1. binding of C₂O₄²⁻ to [Ce(C₂O₄)(H₂O)₆]²⁺ yielding [Ce(C₂O₄)₂(H₂O)₅] + H₂O in aqueous solution, ligand, in any protonation state: oxalate: ωB97M-V/SMD//B3LYP-D4 with no outer waters (remark: this method missed its lab check; the method's mean absolute error on like measurements is 9.3 log units) base-10 logarithm of the binding constant K at 25 °C 19.7, standard Gibbs free energy change for the reaction at 25 °C -112.3 kJ/mol
2. displacement of one H₂O from [Sc(H₂PO₄)(H₂O)₅]²⁺(aq) by H₂PO₄⁻(aq) to form [Sc(H₂PO₄)₂(H₂O)₄]⁺(aq), ligand, in any protonation state: phosphate: PBE0-D3(BJ)/SMD//B3LYP-D4 with no outer waters (remark: the same calculation in ωB97M-V/SMD missed its lab check; the method's mean absolute error on like measurements is 10.0 log units) base-10 logarithm of the binding constant K at 25 °C 10.7